First-principles data

TaNbAsP (Imm2), +1.6% uniaxial strain along [010], other dimensions held / r2SCAN / mean nearest-neighbour distance: 2.568 Å / minimum distance from Ta to its nearest neighbors: 2.579 Å / longest Ta–X distance (X = first-shell neighbor): 2.633 Å
ZrSeTe, nanosheet, -2% uniaxial strain in its plane, at right angles to a shortest lattice vector / PBEsol / mean nearest-neighbour distance: 2.725 Å / z<sub>max</sub> − z<sub>min</sub> of the atomic positions: 3.421 Å / minimum distance from Te to its nearest neighbors: 2.884 Å / longest Te–X distance (X = first-shell neighbor): 2.901 Å / in-plane strain perpendicular to the loading direction: 0.284 %
SbAsN2, sheet, +1.5% biaxial strain in its plane / PBE / mean nearest-neighbour distance: 1.961 Å / z<sub>max</sub> − z<sub>min</sub> of the atomic positions: 2.452 Å / minimum distance from As to its nearest neighbors: 1.909 Å / longest As–X distance (X = first-shell neighbor): 1.948 Å
Ca<sub>2</sub>GaTaN<sub>4</sub> (P4mm), on the lattice of Sr2GaTaN4 / PBEsol / mean nearest-neighbour distance: 2.054 Å / first-shell ⟨d⟩ at the Ca site: 2.619 Å
Fe<sub>2</sub>Mo (P6<sub>3</sub>/mmc), +3% biaxial strain in the (10-10) plane, other dimensions held / PBEsol (remark: doubtful) / mean nearest-neighbour distance: 2.439 Å / minimum distance from Fe to its nearest neighbors: 2.270 Å / longest Fe–X distance (X = first-shell neighbor): 2.425 Å
Fe<sub>7</sub>Co (Im-3m), +2.4% biaxial strain in the (001) plane, other dimensions held / PBEsol / mean nearest-neighbour distance: 2.460 Å / minimum distance from Co to its nearest neighbors: 2.460 Å / longest Co–X distance (X = first-shell neighbor): 2.460 Å
Bi<sub>2</sub>InSbS<sub>6</sub>, nanosheet / r2SCAN / mean nearest-neighbour distance: 2.636 Å / z<sub>max</sub> − z<sub>min</sub> of the atomic positions: 6.449 Å / lattice constant a: 3.927 Å / lattice constant b: 6.942 Å / first-shell ⟨d⟩ at the S site: 2.803 Å
WMoGe2Si2 (P4mm), +1% uniaxial strain along [110], other dimensions held / PBE / mean nearest-neighbour distance: 2.644 Å / minimum distance from Si to its nearest neighbors: 2.631 Å / longest Si–X distance (X = first-shell neighbor): 2.769 Å
LaYSc<sub>2</sub>O<sub>6</sub> (Cm), +2.25% uniaxial strain along [100], other dimensions held / r2SCAN / mean nearest-neighbour distance: 2.111 Å / minimum distance from Y to its nearest neighbors: 2.232 Å / longest Y–X distance (X = first-shell neighbor): 2.439 Å
ReMo₃S₆Se₂ (#8), (100)-plane biaxial strain: -2.25%, cell clamped out of plane / PBE+D3(BJ) / mean nearest-neighbour distance: 2.403 Å / minimum distance from Re to its nearest neighbors: 2.366 Å / longest Re–X distance (X = first-shell neighbor): 2.537 Å
wurtzite InAs (P6<sub>3</sub>mc) / PBE / mean nearest-neighbour distance: 2.678 Å / lattice constant a: 4.368 Å / c-axis length: 7.176 Å / In-site bond length averaged over the 4 nearest neighbours: 2.680 Å; vs experiment: a = 4.274 Å (wurtzite)
cubic perovskite CdTiO<sub>3</sub> (Pm-3m), on the lattice of EuTiO3 / PBE / mean nearest-neighbour distance: 2.127 Å / Cd-site bond length averaged over the 12 nearest neighbours: 2.777 Å